compound; space group; case; functional; remark; result
Ba2MoCuN; P4/mmm; -; HSEsol; -; "density of states within about 0.2 eV of the Fermi energy 0.319 states/eV per atom; near-E_F spin polarization 8.82 %"
V4WFe; Cmmm; -; r2SCAN; -; density of states within about 0.2 eV of the Fermi energy 0.511 states/eV per atom
MgHf2C; R3m; -; rSCAN; -; "density of states within about 0.2 eV of the Fermi energy 0.590 states/eV per atom; Fermi-surface average of v_F 3.723 10⁵ m/s"
hcp silver; P6_3/mmc, No. 194; -; TPSS; -; "density of states within about 0.2 eV of the Fermi energy 0.281 states/eV per atom; Fermi-surface average of v_F 13.55 10⁵ m/s"
Ti2AlN; R-3m, No. 166; -; LDA; -; "density of states within about 0.2 eV of the Fermi energy 0.460 states/eV per atom; Fermi-surface average of v_F 3.223 10⁵ m/s"
HfPtPdAu; I-4m2, No. 119; in the unit cell of HfPtPdCu; r2SCAN; -; "density of states within about 0.2 eV of the Fermi energy 0.263 states/eV per atom; Fermi-surface average of v_F 7.153 10⁵ m/s"
MgZn5; P-62m, No. 189; -; r2SCAN; doubtful; density of states within about 0.2 eV of the Fermi energy 0.280 states/eV per atom
LaPtAs; P6_3/mmc, No. 194; -; PBEsol; doubtful; density of states within about 0.2 eV of the Fermi energy 0.337 states/eV per atom